Simulation summary

Calculations on Co3Si (space group P63/mmc, #194) with HISS (remark: without LO-TO splitting) yield an ω_max(Γ) of 381 cm⁻¹. Calculations on Ba2Sr2Ag4SbAs3 (space group Cm) with HSE yield a mean Sb–neighbor distance (3 nearest neighbors) of 2.749 Å and a mean As–neighbor distance (3 nearest neighbors) of 2.671 Å. Calculations on MgCu2SiSeTe3 (space group Cm) (on the lattice of MgCu2SiSTe3) with HSE yield a ⟨d_NN⟩ of 2.439 Å and a mean Se-site bond distance (CN = 4) of 2.426 Å. With DFT-LDA, we obtain for Cd2Pb2S3Te (space group Cm, #8) (remark: doubtful: it relaxed to a cell whose proportions differ from the given one's by over 8%) a lowest optical phonon frequency at Γ (imaginary shown as negative) of 33.18 cm⁻¹. With r²SCAN, we obtain for BaNiCuSi (space group P-6m2) an electronic DOS in a window of about ±0.2 eV centered on the Fermi energy of 0.532 states/eV per atom. Calculations on BaZnAl3 (space group I-4m2) with HSE yield an elastic stiffness coefficient c33 of 95.30 GPa, an elastic stiffness coefficient c44 of 49.60 GPa, a Poisson's ratio (Voigt–Reuss–Hill average) of 0.195, a v_L (polycrystal) of 5.103 km s⁻¹, a transverse acoustic velocity v_T in polycrystalline form of 3.140 km s⁻¹ and a Debye temperature from elastic constants of 361.9 K. With PET-OMAD-S (machine-learned potential), we obtain for BeCdGe2P4 (space group I-4) a volume of 19.6 Å3/atom. With r²SCAN, we obtain for Cd4K2RbCsAs4 (space group C2/m, #12) (+2.4% uniaxial strain along [001], other dimensions held) a ⟨d_NN⟩ of 3.011 Å, a minimum first-shell distance around Rb of 3.807 Å and a first-shell Rb bond distance (max.) of 3.934 Å. With GGA-PBEsol, we obtain for Ge5SSe3Te (space group R3m, #160) an elastic stiffness coefficient c13 of 29.79 GPa, an elastic stiffness coefficient c33 of 56.56 GPa, an elastic stiffness coefficient c44 of 39.93 GPa, a Poisson's ratio (Voigt–Reuss–Hill average) of 0.227, a v_L (polycrystal) of 4.020 km s⁻¹ and a transverse acoustic velocity v_T in polycrystalline form of 2.389 km s⁻¹. Calculations on IrTiSi (space group Pnma, #62) with PET-OMAD-S (machine-learned potential) yield a VRH shear modulus G of 95.10 GPa, an E_Hill of 247.1 GPa, a Poisson's ratio (Voigt–Reuss–Hill average) of 0.299, a v_L (polycrystal) of 5.647 km s⁻¹, a transverse acoustic velocity v_T in polycrystalline form of 3.024 km s⁻¹ and a Debye temperature from elastic constants of 414.5 K. With r²SCAN, we obtain for Cu4PtRuMg2 (space group I4/mmm, #139) a volume of 13.5 Å3/atom. Calculations on Au2YSi2 (space group I4/mmm, #139) (on the lattice of YCu2Si2) with PET-OMat-S (machine-learned potential) (remark: without LO-TO splitting) yield an ω_max(Γ) of 626 cm⁻¹. With r²SCAN, we obtain for MgZn4Se2Te3 (space group I-4m2) (-2.4% uniaxial strain along [001]) a volume of 26.7 Å3/atom. Calculations on Ag4O3 (space group I41/amd) with MACE-MPA-0 (machine-learned potential) yield a volume of 16.9 Å3/atom. With r²SCAN, we obtain for copper monotelluride (space group P42/mnm, #136) an electronic DOS in a window of about ±0.2 eV centered on the Fermi energy of 0.776 states/eV per atom. With PET-OMAD-S (machine-learned potential), we obtain for Ga2In3AlAs2P4 (space group C2, #5) a volume of 23.5 Å3/atom.